{"formula": "tetragonal MgGaBi2", "sg": "P4/mmm, #123", "xc": "r²SCAN+rVV10", "states at the Fermi level per eV per atom of its element (Ga 4s)": 0.18, "states at the Fermi level per eV per atom of its element (Ga 4p)": 0.30, "states at the Fermi level per eV per atom of its element (Bi 6s)": 0.029, "states at the Fermi level per eV per atom of its element (Bi 6p)": 0.66}